IGZO (space group P2/m, no. 10), silver incorporated on the gallium sublattice, Ga and Zn ordered in rows, charge +1, spin 1/2, about Cs symmetry, nucleus: O with 1 Ga at 1.86 Å, 1 Ag at 2.00 Å and 1 Zn at 2.02 Å, 3.48 Å from the atom with the most spin, mean of 2 alike
functional: PBEsol on HSE06 geometries
Fermi contact hyperfine coupling a_iso of ¹⁷O: -2.06 MHz
¹⁷O axial hyperfine parameter b with A∥ = a + 2b: -9.22 MHz
Voronoi spin population of the atom: 0.053 electrons

amorphous SiO2 surface bearing 4.1 OH groups per nm², MoOF4 adsorbed, 1.45 nm² surface unit cell
functional: optB88-vdW//r2SCAN+rVV10
remark: not checked against measurements; one patch of a glass that a learned potential made; the slab has a lower form
adsorption energy for molecular (undissociated) adsorption, negative if favourable: -0.98 eV